Task: estimate the PBEsol on HSE06 geometries result for the vacancy–S complex (V_C–S_C) in 4H-SiC (4H, charge state +1, S = 1/2, hexagonal and quasi-cubic C sites, approximately Cs symmetry).
Answer: spin population summed over all C atoms 0.37 electrons, spin population summed over all S atoms 0.00 electrons and spin population summed over all Si atoms 0.62 electrons